Calculations on V12RhGe3 (Pmmm) with DFT (r2SCAN) yield a mean Bader basin volume (V) of 11.5 Å³, a mean Bader basin volume (Rh) of 20.0 Å³ and a mean Bader basin volume (Ge) of 18.2 Å³.